Calculated properties

Formula; Space group; Functional; Remark; E − E(R-3m) [meV/atom]
Ba2SeTe; P4/mmm; r2SCAN meta-GGA; -; 24.56
Ba2STe; P4/mmm; GGA-PBEsol; -; 60.61
SiP; R3m; PET-MAD-S 1.6 (machine-learned potential); doubtful: it includes the strain energy of another functional's geometry; -3.38
AuS2Sc; R3m; rSCAN; doubtful: it includes the strain energy of another functional's geometry; 123.8